First-principles data

1. gas-phase reaction PtI4 → PtI3 + I: PBE0-D3(BJ) (remark: a species has a lower, rearranged form) Pt-I distance to the leaving ligand in the reactant 2.591 Å, total Wiberg-Mayer bond order to the leaving ligand 0.49, relaxed force constant of the bond that breaks 96 N/m, Bader charge on the leaving ligand in the reactant -0.09 e, electronic dissociation energy to unrelaxed fragments 170 kJ/mol